With HSE06, we obtain for a (10-10) slab of Hf6PtP2 (space group P-62m, no. 189) (slab thickness = 19.0 Å) a vacuum work function of 3.86 eV.